First-principles data

When SbNSe [P2_1/c, no. 14] (+2% (001) biaxial strain, out-of-plane dimension fixed) is calculated with rev-vdW-DF2, the hole mass (harmonic mean over directions) is 0.311 m_e, the energy relative to the unstrained cell is 0.610 meV/atom and the mean in-plane stress, positive in tension is 0.224 GPa. When Lu2Si2O7 [C2/m, no. 12] (under 1.5 GPa pressure) is calculated with r²SCAN+D3(BJ)-ATM, the hole mass (harmonic mean over directions) is 2.691 m_e. When Sn2Cd3S3Se2 [R3m, no. 160] is calculated with SOGGA, the hole mass (harmonic mean over directions) is 1.283 m_e. We ran rev-vdW-DF2 on SiS2 [C222_1, no. 20] and found that its hole mass (harmonic mean over directions) is 1.767 m_e. We ran PBEsol on K2Sb2SSe3 [P1, no. 1] (under 4 GPa pressure) and found that its hole mass (harmonic mean over directions) is 0.405 m_e. When C5H4I2OS2 [C2/c, no. 15] is calculated with LDA, the hole mass (harmonic mean over directions) is 0.899 m_e. We ran r²SCAN+D3(BJ) on 1T-HfS2 [P-3m1] (+1% uniaxial strain along [0001]) and found that its hole mass (harmonic mean over directions) is 0.799 m_e, its energy relative to the unstrained cell is 0.166 meV/atom and its uniaxial stress, positive in tension is 0.341 GPa. We ran SOGGA11 on As2O5 [P63/mmc] and found that its hole mass (harmonic mean over directions) is 2.041 m_e. We ran GFN1-xTB (tight binding) on GeSi5 [P-3m1, no. 164] (uniaxial strain ∥ [0001]: +2%) and found that its hole mass (harmonic mean over directions) is 0.242 m_e, its energy relative to the unstrained cell is 3.740 meV/atom and its uniaxial stress, positive in tension is 2.677 GPa. When Pb2Zn2SSe3 [Cm, no. 8] is calculated with SCAN+rVV10, the hole mass (harmonic mean over directions) is 0.302 m_e. We ran r²SCAN on Ga3Al5PAs7 [Pm] and found that its hole mass (harmonic mean over directions) is 0.227 m_e and its median energy of the optical transitions is 4.724 eV. When strontium lead bromide (SrPb2Br6) [R-3m, no. 166] (keeping the CaPb2Br6 lattice) is calculated with HSE06 (remark: doubtful), the hole mass (harmonic mean over directions) is 2.071 m_e.